Computed values

| Formula | System | Method | Remark | Result |
|---|---|---|---|---|
| CH₃N* → CH₂N* + H* on Co(0001) | - | harmonic transition-state theory on optB88-vdW//rev-vdW-DF2 | the same calculation in rev-vdW-DF2 missed its lab check on barriers | log10 of the forward rate constant in s⁻¹ (200 °C) 5.4; log10 of the forward rate constant in s⁻¹ (300 °C) 6.6; log10 of the forward rate constant in s⁻¹ (400 °C) 7.5; log10 of the backward rate constant in s⁻¹ (300 °C, per site at unit coverages) 7.3 |
| elementary step SiClN(C(CH₃)(NCH₃))(CH₃)* → SiCl* + Me-amd* on the silicon-terminated (111) surface of NiSi₂ | Me-amd: N,N'-dimethylacetamidinate | harmonic transition-state theory on rev-vdW-DF2 | this method missed its lab check on barriers | log10 of the forward rate constant in s⁻¹ (200 °C) 4.0; log10 of the forward rate constant in s⁻¹ (300 °C) 5.6; log10 of the forward rate constant in s⁻¹ (400 °C) 6.7; log10 of the backward rate constant in s⁻¹ (300 °C, per site at unit coverages) 6.4 |
| the reaction SiH2N(C(CH3)(NCH3))(CH3)* → Me-amd* + SiH2* on Ir(111) | Me-amd: N,N'-dimethylacetamidinate | harmonic transition-state theory on optB88-vdW//rev-vdW-DF2 | the same calculation in rev-vdW-DF2 missed its lab check on barriers | log10 of the forward rate constant in s⁻¹ (200 °C) 3.6; log10 of the forward rate constant in s⁻¹ (300 °C) 5.3; log10 of the forward rate constant in s⁻¹ (400 °C) 6.6; log10 of the backward rate constant in s⁻¹ (300 °C, per site at unit coverages) 1.2 |
| surface reaction Al(N(CH₃)₂)3I(ads) → Al(N(CH₃)₂)3(ads) + I(ads) on Al₃Ti(110) with Al termination | - | harmonic transition-state theory on rev-vdW-DF2 | this method missed its lab check on barriers | log10 of the forward rate constant in s⁻¹ (200 °C) 6.9; log10 of the forward rate constant in s⁻¹ (300 °C) 8.1; log10 of the forward rate constant in s⁻¹ (400 °C) 9.0; log10 of the backward rate constant in s⁻¹ (300 °C, per site at unit coverages) 2.5 |
| the reaction cyclo[C(CH2CH2)CH(O)CHCHCHCH]* + O* → cyclo[C(CHCH2)CH(O)CHCHCHCH]* + OH* on Ru(10-15) | - | harmonic transition-state theory on rev-vdW-DF2 | this method missed its lab check on barriers; a lower path, on which other bonds change too, may exist | log10 of the forward rate constant in s⁻¹ (200 °C, per site at unit coverages) -3.3; log10 of the forward rate constant in s⁻¹ (300 °C, per site at unit coverages) -0.4; log10 of the forward rate constant in s⁻¹ (400 °C, per site at unit coverages) 1.6; log10 of the backward rate constant in s⁻¹ (300 °C, per site at unit coverages) -3.1 |
| surface reaction between Al(CH₃)₃* and MoO₂Br₂* giving Al(CH₃)₃Br* and MoO₂Br* on molybdenum (111) | - | harmonic transition-state theory on rev-vdW-DF2 | this method missed its lab check on barriers; close to its periodic image, so may depend on the cell's size; a much lower path may exist; only an estimate, as no saddle converged; further bonds break past the saddle | log10 of the forward rate constant in s⁻¹ (200 °C, per site at unit coverages) -13.4; log10 of the forward rate constant in s⁻¹ (300 °C, per site at unit coverages) -8.8; log10 of the forward rate constant in s⁻¹ (400 °C, per site at unit coverages) -5.6; log10 of the backward rate constant in s⁻¹ (300 °C, per site at unit coverages) 3.0 |
| surface step CH₃C(O)O* + O* → CH₂C(O)O* + OH* on the (211) face of rhodium | - | harmonic transition-state theory on RPBE//rev-vdW-DF2 | - | log10 of the forward rate constant in s⁻¹ (200 °C, per site at unit coverages) -9.5; log10 of the forward rate constant in s⁻¹ (300 °C, per site at unit coverages) -5.8; log10 of the forward rate constant in s⁻¹ (400 °C, per site at unit coverages) -3.2; log10 of the backward rate constant in s⁻¹ (300 °C, per site at unit coverages) 2.1 |
| reaction chain-C6* → 2 CCC* on Al/Ni-terminated NiAl(110) | chain-C6: a chain of bare carbon atoms | harmonic transition-state theory on r2SCAN+rVV10//rev-vdW-DF2 | the same calculation in rev-vdW-DF2 missed its lab check on barriers | log10 of the forward rate constant in s⁻¹ (200 °C) -2.0; log10 of the forward rate constant in s⁻¹ (300 °C) 0.4; log10 of the forward rate constant in s⁻¹ (400 °C) 2.1; log10 of the backward rate constant in s⁻¹ (300 °C, per site at unit coverages) 5.4 |
| the reaction CHCHCHCCH* → CHCHCCH* + CH* on Si-terminated hexagonal MoSi2(10-11) | - | harmonic transition-state theory on r2SCAN+rVV10//rev-vdW-DF2 | the same calculation in rev-vdW-DF2 missed its lab check on barriers | log10 of the forward rate constant in s⁻¹ (200 °C) -1.1; log10 of the forward rate constant in s⁻¹ (300 °C) 1.4; log10 of the forward rate constant in s⁻¹ (400 °C) 3.2; log10 of the backward rate constant in s⁻¹ (300 °C, per site at unit coverages) -2.4 |
| the reaction Al(N(CH3)2)3* + TaI5* → Al(N(CH3)2)3I* + TaI4* on Al-terminated Al3Ta(110) | - | harmonic transition-state theory on RPBE//rev-vdW-DF2 | - | log10 of the forward rate constant in s⁻¹ (200 °C, per site at unit coverages) -0.7; log10 of the forward rate constant in s⁻¹ (300 °C, per site at unit coverages) 1.7; log10 of the forward rate constant in s⁻¹ (400 °C, per site at unit coverages) 3.4; log10 of the backward rate constant in s⁻¹ (300 °C, per site at unit coverages) -1.9 |
| ligand-loss step Al(CH₃CH(CH₂)CH₃)Br_ads → AlBr_ads + CH₃CH(CH₂)CH₃_ads on the Al/Sc-terminated Al₃Sc(111) slab | - | harmonic transition-state theory on rev-vdW-DF2 | this method missed its lab check on barriers | log10 of the forward rate constant in s⁻¹ (200 °C) 0.4; log10 of the forward rate constant in s⁻¹ (300 °C) 2.5; log10 of the forward rate constant in s⁻¹ (400 °C) 4.1; log10 of the backward rate constant in s⁻¹ (300 °C, per site at unit coverages) 6.2 |
| reaction Al(CH3CH(CH2)CH3)3Cl* + CoCl* → Al(CH3CH(CH2)CH3)2Cl* + Co(CH3CH(CH2)CH3)Cl* on Al/Co-terminated CoAl(110) | - | harmonic transition-state theory on r2SCAN+rVV10//rev-vdW-DF2 | the same calculation in rev-vdW-DF2 missed its lab check on barriers; the energy of spin polarization is rev-vdW-DF2's; the program warned about an electronic state; may be too high, as its change with spin is borrowed; the slab's lower magnetic state isn't used; further bonds break past the saddle | log10 of the forward rate constant in s⁻¹ (200 °C, per site at unit coverages) 2.7; log10 of the forward rate constant in s⁻¹ (300 °C, per site at unit coverages) 4.4; log10 of the forward rate constant in s⁻¹ (400 °C, per site at unit coverages) 5.7; log10 of the backward rate constant in s⁻¹ (300 °C, per site at unit coverages) -3.5 |